According to PBEsol, MnFeIn4O8 [F-43m] (+2% biaxial strain in the (001) plane) (remark: not the ground state) has a theoretical density of 6.289 g/cm³, an average distance from each atom to its closest neighbor of 2.088 Å, a shortest bond length from Fe to its first coordination sphere of 2.036 Å, a d_max from Fe to its first coordination shell of 2.036 Å and an out-of-plane strain ε_⊥ for the (001) orientation of -2.473 %.
At the LDA level, NbS2Cl2 [C2/m] (uniaxial strain ε = -2.4% along [100]) shows a ΔE vs. the undeformed cell of 2.696 meV/atom and an applied uniaxial stress (σ > 0 for tension) of -1.887 GPa.
At the SCAN level, pyrochlore cadmium pyroantimonate shows a calculated band gap of 0.96 eV.
At the PBEsol level, CsKMgSe2 [P-4m2] shows an electron effective mass m* of 0.29 m₀.